Calculations on a vacancy–niobium defect pair (V_{O}–Nb_{Zr}) in monoclinic ZrO₂ (space group P2₁/c, monoclinic) (charge -2, spin 1/2, on the O site with 4 Zr at a mean 2.21 Å, about C1 symmetry, nucleus: Zr with 7 O at 2.05 to 2.28 Å, 3.47 Å from the atom with the most spin) with DD-PBE0 on HSE06 geometries yield a Voronoi spin population of the atom of 0.002 electrons.
With HSE06, we obtain for a magnesium–carbon defect pair (Mg_{Si}–C_{Si}) in 4H-SiC (on the hexagonal site of Si and the quasi-cubic site of Si, net spin 3 μB at charge +1 and 2 μB at charge 0) (remark: the spin is unsure; the carrier changes its orbital on the way; such barriers missed their lab check, and real ones can be far lower) an E_b,p (classical, CC diagram, q = 0 before capture) of 0.00 eV and a Marcus barrier for hole capture in charge state 0 of 0.00 eV.
With r2SCAN, we obtain for Ti₅Si₃ (space group P6₃/mcm, hexagonal) (Mn5Si3-type structure, in shear on (01-10) along [2-1-10], other stresses relaxed) (remark: run without spin, though a magnetic state lies lower at the highest stress) an ε_⊥ (normal to the slip plane) at shear strain γ = 21% of 2.2 %, an ε_⊥ (normal to the slip plane) at shear strain γ = 24.5% of 3.0 %, an ε_⊥ (normal to the slip plane) at shear strain γ = 28% of 4.0 % and an ε_⊥ (normal to the slip plane) at shear strain γ = 29.8% of 4.5 %.
With ωB97M-V//r2SCAN+rVV10, we obtain for GaMe3 adsorbed on AlN(0001), with three F for every four top Al atoms (coverage 1.00 per nm², reacted: split into GaC2H6 (on Al and F) and CH3 (on Al), 1 Ga-C bond opened) (remark: not checked against measurements; the slab has an unscreened polarization field; other products may be lower) an E_ads for reactive adsorption from the gas phase (negative if exothermic) of -2.79 eV.
Calculations on an oxygen vacancy (V_O) in the vicinity of the β-Ga₂O₃(010)/amorphous SiO₂ interface (2.4 Å into the β-Ga2O3 from interface 1, at a site bonded to 4 Ga) with HSE06 (remark: one site in one model; this method missed its lab check; includes rebonding) yield a ΔQ = (Σ m_i ΔR_i²)^½ between charge states +2 and 0 of 16.1 amu^½ Å.
With LC-ωPBE-D3(BJ)/SMD//B3LYP-D4, we obtain for the aqueous cleavage of the B-O bond of BF2-OSi(OH)3 (a cluster model of borosilicate glass) by H2F3⁻ (3 further explicit waters, etchant at 1 mol/L, associative path) (remark: this method missed its lab check; the change with temperature is unreliable) a common logarithm of the transition-state theory (TST) rate per bond per second in 1 molar etchant at 80 °C of -0.8.
Calculations on the reaction O-H* + SiH3(NiPr2) → O-SiH2(NiPr2)* + H2 (first ligand exchange) on amorphous SiO2 with 4.1 OH per nm² (1.45 nm² cell) with transition-state theory on HSE06-D3(BJ)//r2SCAN+rVV10 with a CCSD(T) cluster correction (remark: r2SCAN+rVV10 missed its lab check on barriers; one patch of a glass that a learned potential made) yield a log_10 k(100 °C) for barrier crossing by the adsorbed reactant (k in s⁻¹) of -10.7, a log_10 k(200 °C) for barrier crossing by the adsorbed reactant (k in s⁻¹) of -5.8, a log_10 k(300 °C) for barrier crossing by the adsorbed reactant (k in s⁻¹) of -2.6 and a log_10 k(400 °C) for barrier crossing by the adsorbed reactant (k in s⁻¹) of -0.4.
With r2SCAN, we obtain for a Ga atom (bonded to 4 O; 2.80 Å from the defect) at interstitial H (charge -1; as a hydroxyl; nearest metals In at 2.7 Å, Zn at 2.7 Å, Ga at 2.8 Å, Zn at 2.8 Å and Zn at 3.3 Å) in amorphous indium gallium zinc oxide with an atomic ratio of In:Ga:Zn = 5:1:6 (remark: not checked against measurements; a learned potential made the glass; it may ionize in a larger cell; metals trap two of the electrons, and in HSE06 such forms are almost never as stable as charge +1; without the cell's charged background, about 0.2 eV higher per unit of positive charge; with the core hole its sign may differ) an initial-state ΔBE(Ga 1s) vs. the Ga mean in the defect-free film of 0.00 eV and an initial-state ΔBE(Ga 1s) vs. the same atom without the defect of 0.01 eV.
With HSE06 on r2SCAN geometries, we obtain for an O atom (bonded to 4 Zn; 2.50 Å from the defect) at an O vacancy (charge +2; the missing O was bonded to 4 Zn; nearest metals Zn at 1.6 Å, Zn at 1.9 Å, Zn at 2.2 Å, Zn at 2.5 Å and Zn at 3.1 Å) in a-GaZnO (Ga:Zn = 1:5) (remark: such values missed their lab check; a learned potential made the glass; includes a lasting rearrangement of the glass) an oxygen-17 quadrupolar coupling C_Q of 2.11 MHz.
With r2SCAN+rVV10//rev-vdW-DF2, we obtain for the reaction Ru(PhEt)(chd)* → Ru(cyclo[CH2CHCHCHCHCH])(PhEt)* + H* on Ru(10-15) precovered with 11.8 H per nm² (1.69 nm² cell, PhEt: ethylbenzene, chd: 1,3-cyclohexadiene) (remark: the same calculation in rev-vdW-DF2 missed its lab check on clean surfaces' barriers; an adsorbate's ring lies on the surface, and has nearly left its metal; the barrier may be too low, as DFT didn't follow the whole path) an activation energy from the adsorbed reactant of 0.41 eV.
With r2SCAN+rVV10, we obtain for S on O's site near the interface of amorphous HfO2 on monolayer MoS2 (5.5 Å into the amorphous HfO2 from interface 2, at a site bonded to 3 Hf, Fermi level at the VBM of monolayer MoS2, against orthorhombic S8 and O2 molecules) (remark: one site in one model; not checked against measurements) a defect formation energy E_f for q = +3 of 1.36 eV, a defect formation energy E_f for q = +1 of 3.75 eV and a defect formation energy E_f for q = 0 of 4.71 eV.
Calculations on the second intermediate in the aqueous cleavage of the Si-Si bond of Si(SiH₃)₂(OH)-SiH₃ (a cluster model of silicon) by OH⁻ (no further explicit waters, etchant at 1 mol/L, associative path; at this point: with the bond broken and a new group on the center) with ωB97M-V/SMD//B3LYP-D4 yield a partial charge on the central Si from IAO population analysis of 1.06 e and an IAO-derived partial atomic charge on the Si being displaced of -0.27 e.
Calculations on InAlP2 (P-4m2) with Be on 3.12% of the Al sites (3.4×10²⁰ cm⁻³) (ordered alloy, periodic array of neutral dopants, at the undoped r2SCAN lattice, no spin-orbit coupling) with TASK on r2SCAN geometries (remark: not checked against measurements) yield a change in VBM energy due to doping, with the host atom cores as reference of 0.054 eV, a Bloch character retained by the valence band edge of 97 %, a Be-projected weight of the valence-band edge of 0.3 %, a ΔE_C on doping (host-core aligned) of 0.036 eV, a fraction of spectral weight preserved at the conduction band edge of 100 % and a fraction of the conduction band edge state on beryllium of 0.2 %.
Calculations on an O atom (neighbours Ga at 1.87 Å (which has 4 O), Zn at 2.04 Å (4 O), In at 2.14 Å (5 O), In at 2.38 Å (6 O)) in amorphous In-Ga-Zn oxide (In:Ga:Zn = 2:1:2) (defect-free, quenched sample 5) with r2SCAN (remark: not checked against measurements; a learned potential made the glass) yield an initial-state ΔBE(O 1s) vs. the O mean in the defect-free film of 0.68 eV.
With LDA, we obtain for antipolar Pbca-Hf₀.₅Zr₀.₅O₂ with 3.12% of the host cations replaced by strontium and 1.56% of the oxygen sites left vacant to compensate (clamped to the polar phase's (001) plane at +3% biaxial strain, in its own lowest orientation, one quasi-random Zr16Hf15SrO63 cell) (remark: not checked against measurements) a smallest of the three pseudocubic lattice parameters of 4.857 angstrom, a pseudocubic lattice parameter b_pc, with a_pc ≤ b_pc ≤ c_pc of 5.153 angstrom and a pseudocubic long-axis length of 5.364 angstrom.
With rev-vdW-DF2, we obtain for CH₃N(CH)CH₂(a) → CH₃N(CH)CH(a) + H(a) on RuAl(110)-Al/Ru a C-H separation at the saddle point for the dissociating bond of 1.49 angstrom, a magnitude of the TS imaginary frequency with the slab atoms held fixed of 765 cm⁻¹, a q_ads(TS), net Bader charge of -0.94 e and a ΔZPE‡ (forward) of -0.19 eV.
Calculations on an O atom (bonded to 3 In and 1 Ga; 2.63 Å from the defect) at an O vacancy holding one H (charge +1; as H on metal; the missing O was bonded to 3 In and 1 Zn; nearest metals In at 2.0 Å, Zn at 2.0 Å, In at 2.3 Å, In at 2.4 Å and Ga at 3.2 Å) in amorphous In-Ga-Zn oxide (In:Ga:Zn = 2:1:1) with r2SCAN (remark: such values missed their lab check; a learned potential made the glass) yield an oxygen-17 quadrupolar coupling C_Q of -2.48 MHz and a η_Q of 0.78.
Calculations on an oxygen–germanium defect pair (Oᵢ–Ge_{Y}) in cubic Y₂O₃ (charge 0, spin 1/2, on the Y site with 6 O at a mean 2.28 Å, about C1 symmetry, nucleus: Y with 7 O at 2.17 to 3.03 Å, 2.17 Å from the atom with the most spin) with r2SCAN on HSE06 geometries (remark: this charge is never the stable one; the isotropic part lacks core polarization) yield an isotropic part of the ⁸⁹Y hyperfine tensor of 3.68 MHz and an Y-89 axial HFCC b (A∥ = a_iso + 2b) of -0.33 MHz.
Calculations on an O atom (bonded to 3 Ga; 2.73 Å from the defect) at an O vacancy (charge +2; the missing O was bonded to 1 In and 2 Ga; nearest metals Ga at 2.0 Å, In at 2.0 Å, Ga at 3.0 Å, Ga at 3.1 Å and Ga at 3.5 Å) in amorphous In-Ga-Zn oxide (In:Ga:Zn = 2:3:1) with r2SCAN (remark: not checked against measurements; a learned potential made the glass; without the cell's charged background, about 0.2 eV higher per unit of positive charge; with the core hole its sign may differ) yield an initial-state ΔBE(O 1s) vs. the O mean in the defect-free film of 0.43 eV and an initial-state ΔBE(O 1s) vs. the same atom without the defect of -0.02 eV.
With optB88-vdW//rev-vdW-DF2, we obtain for the reaction Zr(cyclo[CCHCHCHCH])(CH3)2(Cp)* → Zr(CH3)2(Cp)* + cyclo[CCHCHCHCH]* on Al-terminated D023-ZrAl3(110) (remark: this method puts whole depositions too far uphill) a reaction energy E_rxn, non-interacting separate adsorbates of -0.02 eV.
With PBEsol, we obtain for perovskite SrHfO₃:Zn,La (1 Zn_Hf + 2 La_Sr per 8 f.u.) (lowest arrangement found, stress-free, space group P1, pseudocubic axes a ≤ b ≤ c) (remark: the same calculation in PBEsol on the r2SCAN+rVV10 structure missed its lab check) an electronic dielectric constant along a of 4.52, an optical dielectric constant along the b axis of 4.58 and an ε^∞_cc of 4.57.
Calculations on a shorted capacitor of wurtzite Al0.67Sc0.33N (0001) on Pt(111) and under Pd(111) (8 cation planes thick, ordered alloy with zigzag chains of the rarer cation, fcc Pt and fcc Pd strained to fit the film, abrupt single-domain model, at the bottom electrode) with TASK on r2SCAN+rVV10 geometries (remark: the same calculation in r2SCAN+rVV10 missed its lab check; includes any change in the interface's bonding) yield a ΔΦ_B for electrons (P away from electrode − P toward electrode) of -0.36 eV.
Calculations on a scandium-for-cerium substitution (Sc_{Ce}) in ceria (CeO₂) (space group Fm3̄m, cubic) (net spin 1 μB at charge 0 and 0 μB at charge -1) with DD-r2SCAN (remark: from an extrapolated curve; such barriers missed their lab check, and real ones can be far lower) yield a classical e⁻ capture barrier (CCD curve crossing, q_initial = 0) of 0.28 eV, a Marcus barrier for electron capture in charge state 0 of 0.49 eV, an E_b,p (classical, CC diagram, q = -1 before capture) of 0.00 eV and a Marcus barrier for hole capture in charge state -1 of 0.02 eV.
Calculations on a Zn atom (bonded to 4 O; 3.41 Å from the defect) at an O vacancy (charge +2; the missing O was bonded to 2 In and 2 Zn; nearest metals Zn at 2.0 Å, In at 2.4 Å, Zn at 2.6 Å, In at 2.9 Å and Zn at 3.3 Å) in a-InZnO (In:Zn = 1:5) with r2SCAN (remark: such values missed their lab check; a learned potential made the glass) yield a C_Q (e²qQ/h) of ⁶⁷Zn of 22.2 MHz and a η_Q of 0.49.
Calculations on a sulfur–nitrogen defect pair (S_{As}–N_{As}) in cubic GaAs (charge +1, Cs symmetry, atom: the defect's N, with 4 Ga as neighbours) with r2SCAN (remark: the cell may be too small) yield a highest local vibrational mode (LVM) frequency with only this atom allowed to move of 461 cm⁻¹, a ν̃_E (intermediate-stiffness axis, all other atoms fixed) of 437 cm⁻¹ and a single-atom vibrational frequency in the softest direction with all other atoms frozen of 416 cm⁻¹.
Calculations on an O atom (bonded to 4 In; 3.13 Å from the defect) (the higher in coupling of 2 such) at interstitial H (charge -1; as a hydroxyl; nearest metals In at 2.5 Å, In at 2.6 Å, In at 2.7 Å, In at 2.9 Å and In at 3.0 Å) in In₂O₃ in the amorphous state with HSE06 on r2SCAN geometries (remark: such values missed their lab check; a learned potential made the glass; it may ionize in a larger cell; metals trap two of the electrons, and in HSE06 such forms are almost never as stable as charge +1) yield an oxygen-17 quadrupolar coupling C_Q of -1.70 MHz.
Calculations on t-ZrO₂:Al (P42/nmc) with 12.5% Al on the cation sublattice and 3.12% charge-compensating V_O on the O sublattice (clamped to the polar phase's (001) plane at -2% biaxial strain, in its own lowest orientation, one quasi-random Zr28Al4O62 cell) with LDA (remark: the same calculation in r2SCAN+rVV10 missed its lab check; the polar phase is strongly distorted; the tetragonal cell is distorted, and is tetragonal only on average) yield a relative energy (polar Pca2_1 film = 0) of -45.5 meV per formula unit.
Calculations on a C atom (bonded to H, O and 2 C; one of 4 alike) of intact adsorbed Hf(OiPr)4 on clean Mo(110) (coverage 0.65 per nm²) with PBEsol ΔSCF on r2SCAN+rVV10 geometries (remark: its lab check passed, but had no case like this) yield a C 1s core-level binding energy relative to E_F (calibrated against one experimental peak) of 286.34 eV.
With HSE06 ΔSCF, we obtain for an In atom (bonded to 5 O at 2.08 to 2.24 Å; 2.5 Å from the defect's centre; 7.0 Å into the amorphous In3GaZn2O8 from the other interface) at an O vacancy with added 2 H (charge +4; 6.8 Å into the amorphous In3GaZn2O8 from the interface) in a stack of amorphous Al2O3 on amorphous In3GaZn2O8 (remark: atoms' shifts narrowly missed their lab check; one small model of the interface; includes a wider rearrangement of the stack; an unsure alignment; the passivant doesn't stay bonded at the defect; the defect has rebonded away from its first site) a ΔBE(In 3d) vs. the interior mean of defect-free amorphous In₃GaZn₂O₈ of 1.04 eV.
Calculations on interstitial Ru in HfC (space group Fm-3m) with PBEsol on r2SCAN geometries (remark: not checked against measurements) yield a Ru defect formation energy (reference: elemental bulk Ru) of 8.79 eV.
Calculations on an O atom (bonded to 3 In and 1 Zn; 2.66 Å from the defect) at an O vacancy holding one H (charge +1; as H on metal; the missing O was bonded to 4 In; nearest metals In at 2.1 Å, In at 2.3 Å, In at 2.3 Å, In at 2.5 Å and In at 3.1 Å) in amorphous In-Ga-Zn oxide (In:Ga:Zn = 3:1:1) with HSE06 on r2SCAN geometries (remark: such values missed their lab check; a learned potential made the glass) yield an oxygen-17 quadrupolar coupling C_Q of -1.23 MHz.
With ωB97M-V/SMD//B3LYP-D4, we obtain for the aqueous oxidation of the Si-Sb bond of SiH2(OH)-SbH2 (a cluster model of antimony-doped silicon) by H2O2 with HCl (3 further explicit waters, etchant at 1 mol/L, its parts already together, multistep oxidation) (remark: this method missed its lab check; probably too high, as this functional overestimates saddles with a long O-O bond) a gas-phase electronic contribution to the activation free energy at 25 °C of 70.5 kJ mol⁻¹, a continuum solvation contribution to ΔG‡ at 25 °C of -18.9 kJ mol⁻¹, a ΔZPVE term in ΔG‡ (25 °C) of -4.7 kJ mol⁻¹, a thermal enthalpy component of the free energy barrier at 25 °C of 1.5 kJ mol⁻¹ and a ΔG‡ − ΔH‡ at 25 °C (entropic term, −TΔS‡) of 47.3 kJ mol⁻¹.